Computed values

At the WC level, fluorite-type cobalt disilicide (-4.5% biaxial strain in the (001) plane, other dimensions held) shows a calculated band gap of 0.00 eV.